First-principles data

| Compound | Space group | System | Functional | Remark | Result | expt. |
|---|---|---|---|---|---|---|
| Ge | Ia-3 | - | GFN1-xTB (tight binding) | - | DOS within ~0.2 eV of E_F 0.168 states/eV per atom; Voigt–Reuss–Hill shear modulus 33.68 GPa; E_Hill 85.77 GPa; relative energy ΔE vs. the lonsdaleite-type polymorph 129.8 meV/atom; Poisson's ratio from the Hill-averaged bulk and shear moduli 0.273; Vickers hardness (empirical model) 5.086 GPa | Ge (Fd-3m): shear modulus 54.8 GPa, Young's modulus 130 GPa, microindentation hardness 7.644 GPa; Ge (diamond, Fd-3m): Poisson's ratio 0.27 (300 K) |
| 1T-TiSe2 | P-3m1 | at a pressure of 4 GPa | LDA (VWN) | - | DOS within ~0.2 eV of E_F 0.332 states/eV per atom; Fermi velocity averaged over the Fermi surface 4.658 10⁵ m/s | - |
| NiTeSe | P3m1 | - | PBE | - | DOS within ~0.2 eV of E_F 0.514 states/eV per atom; Fermi velocity averaged over the Fermi surface 5.024 10⁵ m/s | - |
| RuAl | P2_13 | - | r2SCAN | - | DOS within ~0.2 eV of E_F 0.701 states/eV per atom | - |
| Mo2RuCo | P4/mmm | - | r2SCAN | - | DOS within ~0.2 eV of E_F 0.890 states/eV per atom; Fermi velocity averaged over the Fermi surface 4.837 10⁵ m/s; Voigt–Reuss–Hill shear modulus 123.6 GPa; E_Hill 323.9 GPa; elastic stiffness coefficient c11 519.5 GPa; elastic stiffness coefficient c12 106.8 GPa | - |
| L11 PtCu | R-3m | - | MS2 | - | DOS within ~0.2 eV of E_F 0.453 states/eV per atom; Fermi velocity averaged over the Fermi surface 7.087 10⁵ m/s | - |
| PtSi | P2_13 | - | r2SCAN | - | DOS within ~0.2 eV of E_F 0.213 states/eV per atom | - |
| ZrMoS4 | P-6m2 | - | LDA (VWN) | doubtful | DOS within ~0.2 eV of E_F 0.190 states/eV per atom | - |
| VSnSe4 | - | two-dimensional crystal | vdW-DF-cx | - | DOS within ~0.2 eV of E_F 0.467 states/eV per atom | - |
| Pb5Si2C3 | Cm | - | LAK | doubtful | DOS within ~0.2 eV of E_F 0.315 states/eV per atom | - |
| Pb2TiMnO6 | P4/mmm | -0.8% [110] uniaxial strain | LDA | - | DOS within ~0.2 eV of E_F 0.156 states/eV per atom; spin polarization near E_F 82.72 %; maximum atom-resolved spin moment 2.540 Bohr magnetons; ΔE vs. the undeformed cell 0.656 meV/atom; axial stress under uniaxial loading (tensile positive) -2.175 GPa | - |
| TaWMo2 | P2/m | - | revPBE | - | DOS within ~0.2 eV of E_F 0.415 states/eV per atom; Fermi velocity averaged over the Fermi surface 7.254 10⁵ m/s | - |